| compound | system | theory | remark | mean reaction energy (from zero up to this coverage) [eV] |
|---|---|---|---|---|
| 4H-SiC(11-20), clean before adsorbing 29.8 O nm⁻² | reaction H2O(g) → O(surface) + H2(g), 1.07 nm² supercell | rev-vdW-DF2//r2SCAN+rVV10 | r2SCAN+rVV10 missed its lab check on metals; a rebuilt layer, which a real surface needn't reach | -0.96 |